Calculated properties

AlNb6Sb (No. 200), 1 + 1 superlattice
functional: PBEsol+SOC
density of states within about 0.4 eV of the Fermi energy: 1.114 states/eV per atom